First-principles data

CuAu-ordered AlGaN2 [P-4m2]
functional: RPA@r2SCAN
mixing enthalpy with respect to F-43m AlN and F-43m GaN: 3.975 meV/atom

ordered Al0.25Ga0.75N [P-43m]
functional: DFT-LDA
remark: doubtful: it includes the strain energy of another functional's geometry
mixing enthalpy with respect to F-43m AlN and F-43m GaN: 1.042 meV/atom